{"compound": "Na3Rb2Br5", "space_group": "C2/m", "system": "(010) surface plane, slab thickness = 4.5 Å", "method": "HSE12s", "IP [eV]": 6.74}
{"compound": "Hf2WAl3", "space_group": "R-3m", "method": "HSE", "density of electronic states g(E) within roughly 0.4 eV on either side of the Fermi level [states/eV per atom]": 0.446, "Hill shear modulus [GPa]": 105.3, "Young's modulus (Voigt–Reuss–Hill average) [GPa]": 257.3, "C11 [GPa]": 277.6, "C12 [GPa]": 83.11, "C13 [GPa]": 93.87}
{"compound": "Ga5Co2La", "space_group": "Immm", "method": "r2SCAN+rVV10", "density of electronic states g(E) within roughly 0.2 eV on either side of the Fermi level [states/eV per atom]": 0.501}
{"compound": "PtV7", "space_group": "I4/mmm", "system": "(100) surface plane, slab thickness = 4.2 Å", "method": "GGA-PBEsol", "surface energy γ [J m⁻²]": 2.85}
{"compound": "BaSnS3", "space_group": "Pnma", "system": "(010) surface, 5.9 Å film", "method": "DFT-LDA", "IP [eV]": 5.50}
{"compound": "Ag5Pt5Sr2", "space_group": "Pmmm", "system": "Al replacing Pt (next to 5 Ag and 3 Pt), substitution level 1/10", "method": "r²SCAN", "a-axis lattice constant [Å]": 4.518, "unit-cell parameter b [Å]": 5.464, "lattice parameter c [Å]": 9.619, "mean distance between the dopant and its 8 nearest neighbours [Å]": 2.681, "change in cell volume per atom [%]": -0.111}
{"compound": "ε-tantalum nitride", "space_group": "P-62m", "system": "Co replacing Ta (6-fold site), substitution level 1/18", "method": "r²SCAN", "remark": "doubtful: a label or description may not fit the structure that was computed", "mean distance between the dopant and its 6 nearest neighbours [Å]": 2.206}
{"compound": "Ca2CuO3", "space_group": "Immm", "system": "(100) surface, 9.7 Å film", "method": "GGA-PBEsol", "density of electronic states g(E) within roughly 0.2 eV on either side of the Fermi level [states/eV per atom]": 0.211}
{"compound": "Ti5Sn3", "space_group": "P63/mcm", "system": "Bi substituting for Ti (8-fold site), 1 in 20", "method": "r²SCAN", "a-axis lattice constant [Å]": 8.127, "lattice parameter c [Å]": 5.450, "mean distance between the dopant and its 8 nearest neighbours [Å]": 2.932, "change in cell volume per atom [%]": 2.662}
{"compound": "HfSeTe", "space_group": "Cm", "system": "ultrathin sheet, 2 ML", "method": "rVV10", "density of electronic states g(E) within roughly 0.2 eV on either side of the Fermi level [states/eV per atom]": 0.191}
{"compound": "Cu3NiPt2", "space_group": "C2/m", "system": "(100) surface plane, slab thickness = 15.6 Å", "method": "HSE", "WF [eV]": 4.75}
{"compound": "La6ZnIn5", "space_group": "Cmmm", "system": "(100) surface, 8.2 Å film", "method": "r²SCAN", "WF [eV]": 3.41}